First-principles data

* Hf0.5Zr0.5O2 with the monoclinic P21/c structure and dual cation substitution by Ba (3.12%) and W (3.12%), fully relaxed, single Hf15Zr15BaWO64 SQS: HSE06 on r²SCAN+rVV10 geometries (remark: not checked against measurements) energy above the polar orthorhombic phase (Pca2_1) -46.9 meV per formula unit
* amorphous In-Zn-O with In:Zn = 5:1, In atom (bonded to 5 O; 2.71 Å from the defect) at an O vacancy (charge +2; the missing O was bonded to 3 In; nearest metals In at 2.1 Å, In at 2.1 Å, In at 2.7 Å, Zn at 3.0 Å and In at 3.8 Å): r²SCAN (remark: such values missed their lab check, which had only other elements; a learned potential made the glass) ¹¹⁵In quadrupolar coupling constant C_Q -318 MHz, quadrupole asymmetry parameter η 0.84